First-principles data

| crystal | system | theory | remark | change in transition-state energy from the clean surface, with both energies relative to the gas [eV] |
|---|---|---|---|---|
| dissociation of adsorbed Mo(CH2CHCHCH2)3 into adsorbed Mo(CH2CHCHCH2)2(CH2CHCHCH) and H on H-precovered Mo(110) (11.4 H atoms per nm²) | 1.75 nm² cell | r²SCAN+rVV10//rev-vdW-DF2 | the same calculation in rev-vdW-DF2 missed its lab check on clean surfaces' barriers; the barrier may be far too high, as the path may not begin at the reactant's lowest pose; the clean surface was searched harder than the layer | 4.65 |
| reaction Ru(CH2CHCHCH2)(PhEt)* + O* → Ru(CH2CHCHCH)(PhEt)* + OH* on Ru(10-15) precovered with 5.9 O per nm² | 1.69 nm² cell, PhEt: ethylbenzene | r²SCAN+rVV10//rev-vdW-DF2 | the same calculation in rev-vdW-DF2 missed its lab check on clean surfaces' barriers; the layer rearranges into a higher form than its reference, and a lower one may exist; the search may have missed a lower arrangement of the layer; the clean surface's cell may differ in width | 1.53 |